First-principles data

Mg$_2$Zr$_2$Zn in I4/mmm | r²SCAN+D3(BJ) | volume 20 Å³ per atom
Ba$_2$V$_2$O$_7$ in C2/m | DFT-r2SCAN | volume 18 Å³ per atom
Al$_2$PBi in I$\bar{4}$2d | DFT-HSE06 | volume 25 Å³ per atom
Sn2GePb in C2/m | DFT-r2SCAN | volume 33 Å³ per atom